Computed values

Compound  Space group  Method  E_surf [J/m^2]
orthorhombic intermetallic Mo2Pt (311)  Cmcm  r2SCAN  2.48